Calculated properties

SnInHf4 (P4/mcc, tetragonal), Ta atom occupying a Hf lattice site, sublattice concentration 1/16 by SOGGA11 -> electronic density of states near the Fermi level (within about 0.4 eV) 0.649 states/eV per atom
Sc2AgGa (P4/mmm), Ge substituting for Ga, 1 in 8 by DFT-HSE06 -> electronic density of states near the Fermi level (within about 0.4 eV) 0.479 states/eV per atom
ScRhIn5 (P4/mmm), neutral In-on-Sc antisite, 28-atom cell by DFT-PBEsol -> electronic density of states near the Fermi level (within about 0.4 eV) 0.385 states/eV per atom
MnAl6 (Cmcm), Si substituting for Al (site 2 of 3), 4.17% Si by DFT-r2SCAN -> electronic density of states near the Fermi level (within about 0.4 eV) 0.305 states/eV per atom